| Formula | System | Theory | Remark | Result |
|---|---|---|---|---|
| polar orthorhombic HfO<sub>2</sub> (space group 29) with a cation-site Ti fraction of 6.25% | 0% biaxially strained (111) film, disorder represented by a single Hf<sub>30</sub>Ti<sub>2</sub>O<sub>64</sub> SQS, concerted polarization flip, polar and spacer layers exchanging roles | r2SCAN+rVV10 | - | volume per cation at the transition state 34.45 Å^3; computed E<sub>gap</sub> (at the transition state) 3.8 eV |
| InGaZnO<sub>4</sub> (amorphous) | O atom (neighbours Zn at 1.92 Å (which has 4 O), Ga at 1.94 Å (4 O), Zn at 1.96 Å (4 O); 2.64 Å from the defect) at an O vacancy holding one H (charge -1; as H on metal; the missing O was bonded to 2 Ga and 1 Zn; nearest metals Ga at 1.9 Å, Zn at 2.1 Å, Ga at 2.7 Å, Ga at 3.1 Å and Zn at 3.4 Å) | r2SCAN ΔSCF | not checked against measurements; a learned potential made the glass; it may ionize in a larger cell; metals trap two of the electrons, and in HSE06 such forms are almost never as stable as charge +1; without the cell's charged background, about 0.2 eV higher per unit of positive charge | O 1s chemical shift in binding energy, referenced to the average of all O sites in the defect-free film -1.05 eV |
| α-cristobalite SiO2(101) with 4.9 single silanols per nm² | etch step (*O)3SiH + HF(g) + H2O(g) → (*O)2SiHF + *OH + H2O(g) (HF breaking the Si-O back bond, with H2O as the proton's relay), 1.63 nm² cell | HSE06-D3(BJ)//r2SCAN+rVV10 | - | computed E<sub>g</sub> of the thin slab before reaction, surface states included 7.73 eV; slab HOMO energy vs. vacuum before the reaction step -9.00 eV; pre-reaction lowest unoccupied energy level of the slab with respect to vacuum -1.27 eV; computed E<sub>gap</sub> (thin slab, incl. surface states, TS) 6.53 eV; computed electronic gap of the thin product slab (surface states included, no gas-phase products present) 7.49 eV; vacuum-referenced energy of the slab's highest occupied state after reaction and desorption of any volatile product -8.75 eV |
| Cl-terminated Ge(111) (one Cl per surface Ge atom) | recoil ejection of Cl from the surface, outermost Cl atom with 1 Cl-Ge bond to the surface, recoil along the outward surface normal, 1.25 nm² cell, 0 K | r²SCAN | - | pre-recoil Cl–Ge bond distance between the kicked species and the surface 2.16 Å; Bader charge on the kicked Cl atom before the kick -0.49 e |
| BHOC(CH3)(CHC(CH3)(O)) adsorbed on Ir(211) | - | rev-vdW-DF2 | - | shortest adsorbate-to-substrate B–Ir bond distance 2.07 Å; shortest adsorbate-to-substrate C–Ir bond distance 2.12 Å; shortest adsorbate-to-substrate O–Ir bond distance 2.08 Å; boron–hydrogen bond length in the adsorbate 1.21 Å; boron–oxygen bond length in the adsorbate 1.37 Å; longest O-C bond length in the adsorbate 1.41 Å |
| gaseous GaMe2(CF3) | - | PBE0-D3(BJ) | - | shortest center-to-ligand Ga-C distance 1.945 Å; longest gallium-carbon distance from centre to ligand 2.037 Å; q(Ga) of the central atom, IAO 0.89 e; Q<sub>Bader</sub> of the central Ga 1.34 e |
| amorphous Al2O3 with 7.2 OH per nm² | reaction [C6H6N]* + MoOCl4 → Cl* + [C6H6N]MoOCl3 at a full inhibitor layer of aniline (bound by aniline + OH* → C6H6N* + H2O; 4.5 per nm²), 1.11 nm² cell | HSE06-D3(BJ)//r2SCAN+rVV10 | not checked against measurements; its electronic state is in doubt; one patch of a glass that a learned potential made; the slab has a lower form | ΔE<sub>rxn</sub> (separated reactants → separated products) -0.43 eV |
| substitutional Sb at the Si site 4.4 Å below the Co/Si-terminated CoSi(100) surface | - | rev-vdW-DF2 | this method missed its lab check on pure metals; the clean slab may be magnetic | E<sub>form</sub>(Sb_Si) with respect to SbH<sub>3</sub>(g) − 3/2 H<sub>2</sub>(g) and solid Si 1.20 eV |
| InF3(01-12) | ligand transfer F* + BCl3 → Cl* + BFCl2, which hands Cl to a top In atom (originally bonded to 6 F), 1.17 nm² cell | r2SCAN+rVV10 | - | equilibrium length of the newly formed Cl-In bond in the optimized product structure 2.55 Å |
| amorphous phase of GeO<sub>2</sub> | reaction Ge-O + H2O → Ge-OH + H-O of one molecule with one Ge-O bond, with the unreacted molecule near a typical 1.76 Å bond between the Ge to be attacked (4 O neighbors) and the leaving O (2 Ge neighbors, bond angle 126°) | r2SCAN+rVV10 | a learned potential made the glass; other bonds change too | Bader effective charge of the Ge being attacked 2.48 e; Bader charge q(O) of the leaving atom -1.26 e; Bader effective charge of the O atom originating from the molecule -1.32 e; Bader effective charge of the H atom that undergoes transfer 0.68 e |
| tetragonal (P42/nmc) ZrO2 with Mg on 3.12% of the cation sites and W on 3.12% of the cation sites | stress-free, one quasi-random Zr30MgWO64 cell | r²SCAN | not checked against measurements | one third of the trace of the optical dielectric tensor 5.03 |
| tellurium-doped silicon (Fd-3m) with a substitutional dopant concentration of 9.2×10²⁰ cm⁻³ (1.85 at.%) | neutral dopants on a regular lattice, r2SCAN cell of the dopant-free crystal, SOC off | HSE06 on r2SCAN geometries | not checked against measurements | n/N<sub>D</sub> 2; computed undoped band-gap energy E<sub>g0</sub> 1.149 eV |
| interstitial O near the interface of amorphous Al2O3 on amorphous InGaZnO4 | 5.3 Å into the amorphous InGaZnO4 from interface 2, bonded to 1 Ga + 1 O + 1 Zn at charge +2, bonded to 1 Ga + 2 In at charge -2 | HSE | one site in one model; this method missed its lab check | 17O isotropic hyperfine interaction at the main spin-bearing atom, charge state +1 -42.5 MHz |
| clean AlN (10-10) | reaction Mg (adatom) + Al (top layer) → Mg (top layer) + Al (adatom) (an adatom's exchange into the top layer), A = 1.23 nm² per surface cell | transition-state theory on rev-vdW-DF2//r2SCAN+rVV10 | not checked against measurements | log10[k(1100 °C)/s⁻¹], starting from an intermediate 7.2; log10[k(1350 °C)/s⁻¹], starting from an intermediate 8.1; log10[k(1600 °C)/s⁻¹], starting from an intermediate 8.8 |
| an O vacancy holding one H in amorphous In-Ga-Zn oxide (In:Ga:Zn = 1:1:4) | - | HSE06 (relaxed in HSE06) | a learned potential made the glass; not checked against measurements; leaves out levels buried in the valence band; some of its traps are shallow in r2SCAN, and may ionise in a larger cell | σ of the occupied KS defect level over sites, charge -1 0.33 eV |
| CH<sub>2</sub>OH* fragmentation step giving CH<sub>2</sub>* + OH* on a CoAl(110) slab with an Al/Co mixed termination | - | RPBE//rev-vdW-DF2 | not checked against measurements | surface reaction energy ΔE, each adsorbate in its own cell -0.71 eV |